Computed values

When orthorhombic CuGaPt2 [Cmmm] is calculated with r²SCAN, the formation energy is -0.48 eV/atom.
When tetragonal Ag2MgO4 [I41/a] is calculated with r²SCAN, the field gradient Vzz (Ag) is 4.82 ×10²¹ V/m², the field gradient's asymmetry (Ag) is 0.50, the field gradient Vzz (Mg) is 2.09 ×10²¹ V/m², the field gradient's asymmetry (Mg) is 0.00, the quadrupole coupling size (Mg) is 10.1 MHz and the highest NQR line (Mg) is 3.02 MHz.
We ran r2SCAN+U on triclinic Cr3NiO12Y4 [P-1] and found that its Curie temperature is 57 K, its mean field temperature is 92 K, its Curie Weiss temperature is -27 K, its magnon bandwidth is 47 meV, its spin wave stiffness is 94 meV Å² and its exchange stiffness is 0.69 pJ/m.
When orthorhombic Ca2MgZn2 [Cmmm] is calculated with r²SCAN, the field gradient Vzz (Ca) is 0.66 ×10²¹ V/m², the field gradient's asymmetry (Ca) is 0.73, the quadrupole coupling size (Ca) is 0.654 MHz, the highest NQR line (Ca) is 0.132 MHz, the field gradient Vzz (Mg) is -1.51 ×10²¹ V/m² and the field gradient's asymmetry (Mg) is 0.25.
We ran r²SCAN on Sc4Pt3 [R-3] and found that its formation energy is -1.14 eV/atom.
We ran r²SCAN on cubic AgLu2Os [Fm-3m] and found that its nearest neighbours (Lu–Ag) is 2.95 Å and its nearest neighbours (Lu–Os) is 2.95 Å.
We ran r²SCAN on V4Mo2Ru3 [P-3m1] and found that its mean Bader charge (V) is 0.93 e, its mean Bader charge (Mo) is -0.15 e and its mean Bader charge (Ru) is -1.13 e.
We ran r²SCAN on orthorhombic Al2Cu2Sr3 [Pbcm] and found that its volume is 26.3 Å³/atom.
When monoclinic ordered BiGa0.5Al0.5O3 [P21/c] is calculated with r²SCAN, the volume is 11.2 Å³/atom.
We ran r²SCAN on tetragonal Ca3GaZn2 [P4/mmm] and found that its colour CIELAB (L*) is 79, its colour CIELAB (a*) is 1, its colour CIELAB (b*) is -3 and its colour CIELAB (C*) is 3.
We ran r²SCAN on Ti4CN2 [Cmcm] and found that its elastic constant (C44) is 131 GPa, its elastic constant (C55) is 138 GPa and its elastic constant (C66) is 192 GPa.
We ran r²SCAN on monoclinic As2GePd8 [C2/m] and found that its plasma frequency is 4.22 eV, its rms Fermi velocity is 5.39 ×10⁵ m/s, its resistivity times mean free path is 15.7 ×10⁻¹⁶ Ω m², its lowest plasma frequency is 3.43 eV, its highest plasma frequency is 4.69 eV and its resistivity times mean free path along best axis is 13.9 ×10⁻¹⁶ Ω m².
We ran r²SCAN on Hf2ZrFe2Pd2As4 [Pm] and found that its sizes of spin moments (with spin-orbit coupling, Zr) is 0.18 μB, its sizes of spin moments (with spin-orbit coupling, Fe) is 2.47 μB and its net spin moment (with spin-orbit coupling) is 4.13 μB per formula unit.
When monoclinic Ag2Ba2CuF14Zn [C2/c] is calculated with r²SCAN, the elastic constant (C44) is 18.6 GPa, the elastic constant (C55) is 20.2 GPa, the elastic constant (C66) is 27.8 GPa, the elastic constant (C15) is 0.2 GPa, the elastic constant (C25) is 1.4 GPa and the elastic constant (C35) is -1.1 GPa.
When monoclinic HgO4Re [P21/c] is calculated with r2SCAN+rVV10, the hole density of states mass is 6.0 m_e, the effective density of valence states at 300 K is 3.7e+20 per cm³ and the distance to the next valence band is 0.00 eV.
We ran r2SCAN+rVV10 on cubic La6S8Y [Fm-3m] and found that its plasma frequency is 3.55 eV, its rms Fermi velocity is 5.83 ×10⁵ m/s and its resistivity times mean free path is 24.7 ×10⁻¹⁶ Ω m².
We ran r²SCAN on rhombohedral Cu8In3Zr [R3m] and found that its formation energy is -0.12 eV/atom.
When monoclinic ClEuH2O2 [P21/m] is calculated with r²SCAN, the mean Bader charge (Eu) is 2.16 e, the mean Bader charge (O) is -1.28 e, the mean Bader charge (H) is 0.58 e and the mean Bader charge (Cl) is -0.77 e.
When orthorhombic Au5Ba2Pd5 [Pmmm] is calculated with r²SCAN (remark: metallic, and in good metals electrons carry most of the heat), the bulk over shear modulus is 2.42, the longitudinal sound speed is 3.69 km/s, the transverse sound speed is 1.91 km/s, the mean sound speed is 2.13 km/s, the Debye temperature is 231 K and the minimum lattice thermal conductivity is 0.55 W/(m K).
When hexagonal BLaNi2 [P6222] is calculated with r²SCAN, the reflectance (450 nm) is 57 %, the reflectance (550 nm) is 57 %, the reflectance (633 nm) is 59 % and the reflectance (650 nm) is 60 %.
When tetragonal Ga4HfRu5 [P4/mmm] is calculated with r²SCAN, the volume is 14.2 Å³/atom.
We ran r2SCAN+U on trigonal Ba2Cu2F11Y [P32] and found that its mean Bader basin volume (Ba) is 23.1 Å³, its mean Bader basin volume (Y) is 12.0 Å³, its mean Bader basin volume (Cu) is 9.6 Å³ and its mean Bader basin volume (F) is 13.7 Å³.
We ran r2SCAN+U shifted to the HSE06 gap on orthorhombic Ba2FO3V [Pmmn] and found that its refractive index at 589 nm (along a) is 1.99, its refractive index at 589 nm (along b) is 1.94 and its refractive index at 589 nm (along c) is 1.99.
We ran r²SCAN on HfZrTiNi2Pd2As4 [Pm] and found that its field gradient Vzz (Hf) is -8.75 ×10²¹ V/m², its field gradient's asymmetry (Hf) is 0.20, its quadrupole coupling size (Hf) is 713 MHz, its highest NQR line (Hf) is 152 MHz, its field gradient Vzz (Zr) is -5.54 ×10²¹ V/m² and its field gradient's asymmetry (Zr) is 0.79.
When La4RhAsTe2 [P2/m] is calculated with r2SCAN+rVV10, the field gradient Vzz (Rh) is 16.3 ×10²¹ V/m², the field gradient's asymmetry (Rh) is 0.18, the field gradient Vzz (As) is -4.31 ×10²¹ V/m², the field gradient's asymmetry (As) is 0.39, the quadrupole coupling size (As) is 32.4 MHz and the highest NQR line (As) is 16.6 MHz.
When triclinic C15H11Cl2NO2 [P-1] is calculated with r2SCAN+rVV10, the volume is 10.5 Å³/atom.
When hexagonal BFe4Zr [P6/mmm] is calculated with r²SCAN (remark: metallic, and in good metals electrons carry most of the heat), the bulk over shear modulus is 1.97, the longitudinal sound speed is 6.26 km/s, the transverse sound speed is 3.45 km/s, the mean sound speed is 3.84 km/s, the Debye temperature is 496 K and the minimum lattice thermal conductivity is 1.4 W/(m K).
When orthorhombic C2ErW [Pnma] is calculated with r²SCAN, the volume is 12.7 Å³/atom.
When orthorhombic AlMo2V [Ama2] is calculated with r²SCAN, the interband ε2 (3 eV) is 24 and the interband ε2 (5 eV) is 11.
When MoNi4 [I4/m] is calculated with r²SCAN, the plasma frequency is 3.24 eV, the rms Fermi velocity is 2.00 ×10⁵ m/s, the resistivity times mean free path is 11.0 ×10⁻¹⁶ Ω m², the lowest plasma frequency is 2.94 eV, the highest plasma frequency is 3.77 eV and the resistivity times mean free path along best axis is 8.86 ×10⁻¹⁶ Ω m².
When tetragonal As2BaPd2 [P4/nmm] is calculated with r²SCAN, the colour CIELAB (L*) is 73, the colour CIELAB (a*) is 4, the colour CIELAB (b*) is 30 and the colour CIELAB (C*) is 30.
We ran r²SCAN on Sc2V4Ge3C3 [C2/c] and found that its net magnetic moment is 0.00 μB/atom.